When subsurface interstitial Cl under the Si-terminated hexagonal MoSi2(10-11) surface (1.4 Cl atoms/nm², most stable site up to 2.15 Å deep) is calculated with rev-vdW-DF2 (remark: this method missed its lab check on pure metals; metastable, as a structure with a displaced host atom lies over 1 eV lower), the reaction energy for HCl(g) → Cl(absorbed) + ½ H$_2$(g) (negative if exothermic) is 6.08 eV and the energy relative to the adsorbed state Cl* is 7.38 eV.